With r2SCAN-D4//ωB97X-D3(BJ), we obtain for O⁻ production by DEA to gas-phase TaO2H with Ta(O)H as the neutral fragment (remark: not checked against measurements; a ground state's spin is unsure) an E_th (thermochemical, 0 K) of 5.81 eV.

With B2GP-PLYP-D3(BJ)//ωB97X-D3(BJ), we obtain for the dipolar dissociation (DD) channel e⁻ + WHF4 → H⁻ + [WF4]⁺ + e⁻ (gas phase) (remark: not checked against measurements) an E_th (thermochemical, 0 K) of 10.71 eV.

With PBE0-D3(BJ)//ωB97X-D3(BJ), we obtain for the gas-phase electron-impact dissociative ionization e + Hf(NCO)2 → Hf(NCO)⁺ + NCO + 2e (remark: not checked against measurements) an E_th (thermochemical, 0 K) of 12.02 eV.

Calculations on gas-phase dissociative attachment (e + Al(NH2)3 → NH2 + Al(NH2)2⁻) with CCSD(T)//ωB97X-D3(BJ) (remark: not checked against measurements) yield an E_th (thermochemical, 0 K) of 3.51 eV.

Calculations on dissociative attachment of an electron to an isolated Bi(OH) molecule yielding OH⁻ and atomic Bi with B2GP-PLYP-D3(BJ)//ωB97X-D3(BJ) (remark: not checked against measurements) yield an E_th (thermochemical, 0 K) of 1.01 eV.

Calculations on gas-phase negative ion formation via e⁻ + InH2I → InH2⁻ + I with PBE0-D3(BJ)//ωB97X-D3(BJ) (remark: not checked against measurements) yield an E_th (thermochemical, 0 K) of 1.75 eV.

With CCSD(T)//ωB97X-D3(BJ), we obtain for the gas-phase dissociative ionization e⁻ + SeH(OMe) → SeH + OCH3⁺ (rearranged) + 2 e⁻ (remark: not checked against measurements) an E_th (thermochemical, 0 K) of 9.32 eV.

Calculations on the gas-phase dissociative electron attachment e⁻ + AlMe2(nPr) → AlMe(nPr) + CH3⁻ with PBE0-D3(BJ)//ωB97X-D3(BJ) (remark: not checked against measurements) yield an E_th (thermochemical, 0 K) of 3.46 eV.

With r2SCAN-D4//ωB97X-D3(BJ), we obtain for H⁻ production by DEA to gas-phase ZnH2 with ZnH as the neutral fragment (remark: not checked against measurements) an E_th (thermochemical, 0 K) of 2.59 eV.

Calculations on the dipolar dissociation (DD) channel e⁻ + CHF2CHF → H⁻ + [C2HF3]⁺ + e⁻ (gas phase) (parent molecule: 1,2,2-trifluoroethyl radical) with PBE0-D3(BJ)//ωB97X-D3(BJ) (remark: not checked against measurements) yield an E_th (thermochemical, 0 K) of 11.04 eV.

With ωB97M-V//ωB97X-D3(BJ), we obtain for the gas-phase dissociative ionization e⁻ + Ta(NtBu)(NEt2)3 → Ta(NEt2)3 + NtBu⁺ (rearranged) + 2 e⁻ (remark: not checked against measurements) an E_th (thermochemical, 0 K) of 12.22 eV.

With PBE0-D3(BJ)//ωB97X-D3(BJ), we obtain for dissociative ionization of gaseous TeHCl into TeH + Cl⁺ + 2 e⁻ by electron impact (remark: not checked against measurements) an E_th (thermochemical, 0 K) of 15.49 eV.

Calculations on the gas-phase dissociative electron attachment e⁻ + SiH3(NHMe) → SiH3⁻ + NHMe with PBE0-D3(BJ)//ωB97X-D3(BJ) (remark: not checked against measurements) yield an E_th (thermochemical, 0 K) of 2.56 eV.

Calculations on gas-phase negative ion formation via e⁻ + MoOCl4 → MoCl4⁻ + O with r2SCAN-D4//ωB97X-D3(BJ) (remark: not checked against measurements) yield an E_th (thermochemical, 0 K) of 2.47 eV.

With PBE0-D3(BJ)//ωB97X-D3(BJ), we obtain for the gas-phase ion-pair formation e⁻ + SnMe3(SiH3) → SnMe2(SiH3)⁺ + CH3⁻ + e⁻ (remark: not checked against measurements) an E_th (thermochemical, 0 K) of 9.30 eV.

Calculations on PO2⁺ formation from gas-phase PO2Br (e⁻ + PO2Br → PO2⁺ + Br + 2e⁻) with r2SCAN-D4//ωB97X-D3(BJ) (remark: not checked against measurements) yield an E_th (thermochemical, 0 K) of 13.71 eV.